Calculated properties

BaCuSbSe₃ (P2₁/m) | PET-MAD-S 1.6 (machine-learned potential) | shear modulus (Hill average) 21.05 GPa | Young's modulus (Hill average) 53.35 GPa | Poisson's ratio (Hill average) 0.267 | longitudinal speed of sound in a polycrystal 3.436 km/s | transverse speed of sound in a polycrystal 1.936 km/s | elastic Debye temperature 212.2 K
ZnHg4Se5 (I-4m2) | Stillinger-Weber (force field) | shear modulus (Hill average) 19.89 GPa | Young's modulus (Hill average) 53.17 GPa | elastic constant C11 85.97 GPa | elastic constant C12 34.53 GPa | elastic constant C13 43.08 GPa | elastic constant C33 74.14 GPa